Simulation summary

hexagonal NaSnN (P63mc, hexagonal) | r²SCAN | refractive indices for light polarised (across c) 2.893 | refractive indices for light polarised (along c) 2.306
rhombohedral CaZrO3 (R3c, rhombohedral) | r²SCAN | refractive indices for light polarised (across c) 2.047 | refractive indices for light polarised (along c) 2.007; vs measured: CaZrO3 (orthorhombic perovskite, Pnma): refractive index = 2.06 (at 589 nm, greatest principal value), refractive index = 2.05 (at 589 nm, least principal value)
Sr5OS4 (I4) | r²SCAN and r²SCAN+rVV10 | refractive indices for light polarised (across c) 2.047 | refractive indices for light polarised (along c) 2.049
BaAgIrF6 (P312) | r²SCAN | refractive indices for light polarised (across c) 1.604 | refractive indices for light polarised (along c) 1.536
orthorhombic Sr2BiVO6 (Cmc21, orthorhombic) | r²SCAN | refractive indices for light polarised (along a) 1.852 | refractive indices for light polarised (along b) 1.854 | refractive indices for light polarised (along c) 2.011
tetragonal HgZnS2 (P-4m2, tetragonal) | r²SCAN | refractive indices for light polarised (across c) 2.661 | refractive indices for light polarised (along c) 2.667
rhombohedral CdSe (R3m, rhombohedral) | r²SCAN | refractive indices for light polarised (across c) 2.529 | refractive indices for light polarised (along c) 2.539; vs measured: CdSe (P63mc): refractive index = 2.5008 (at 1600 nm, along c, 298 K); CdSe (hexagonal, P63mc): refractive index = 2.452 (single crystal, at 3390 nm, in the basal plane)
tetragonal Cd2TeSe (I-42d, tetragonal) | r²SCAN and r²SCAN+rVV10 | refractive indices for light polarised (across c) 2.657 | refractive indices for light polarised (along c) 2.665
triclinic BaBi2F12 (P1, triclinic) | r²SCAN | refractive indices for light polarised (at θ = 80° from z and φ = −175° from x) 1.541 | refractive indices for light polarised (at θ = 85° from z and φ = 94° from x) 1.559 | refractive indices for light polarised (at θ = 11° from z and φ = −25° from x) 1.569
orthorhombic BaSrZnAs2 (Cmc21, orthorhombic) | r²SCAN | refractive indices for light polarised (along a) 3.093 | refractive indices for light polarised (along b) 3.057 | refractive indices for light polarised (along c) 3.085
Sr4OCl6 (P63mc) | r²SCAN and r²SCAN+rVV10 | refractive indices for light polarised (across c) 1.716 | refractive indices for light polarised (along c) 1.725
orthorhombic HgCd2SeS2 (Cmc21, orthorhombic) | r²SCAN | refractive indices for light polarised (along a) 2.601 | refractive indices for light polarised (along b) 2.601 | refractive indices for light polarised (along c) 2.622
monoclinic Pb5Zr4TiO15 (Cm, monoclinic) | r²SCAN | refractive indices for light polarised (at θ = 66° from z and φ = 180° from x) 2.298 | refractive indices for light polarised (at θ = 24° from z and φ = 0° from x) 2.375 | refractive indices for light polarised (along b) 2.384
orthorhombic Zn2SnSiN4 (Pmn21, orthorhombic) | r²SCAN | refractive indices for light polarised (along a) 2.381 | refractive indices for light polarised (along b) 2.329 | refractive indices for light polarised (along c) 2.397
rhombohedral Mg2GaSbO6 (R3, rhombohedral) | r²SCAN | refractive indices for light polarised (across c) 1.914 | refractive indices for light polarised (along c) 1.918
orthorhombic BaGaF5 (P212121, orthorhombic) | r²SCAN | refractive indices for light polarised (along a) 1.517 | refractive indices for light polarised (along b) 1.528 | refractive indices for light polarised (along c) 1.537